Simulation summary

(101) α-cristobalite SiO2 bearing 4.9 NH2 groups per nm², etch step (*O)3SiF + HF(g) + H2O(g) → (*O)2SiF2 + *OH + H2O(g) (HF breaking the Si-O back bond, with H2O as the proton's relay), 1.63 nm² supercell
functional: r2SCAN+rVV10
remark: the surface is metastable, as it has a lower form
highest occupied level of the slab (before the step, relative to vacuum): -5.86 eV
lowest unoccupied level of the slab (before the step, relative to vacuum): -0.60 eV
highest occupied level of the slab (after the step, with any gaseous product gone, relative to vacuum): -6.06 eV
lowest unoccupied level of the slab (after the step, with any gaseous product gone, relative to vacuum): -0.74 eV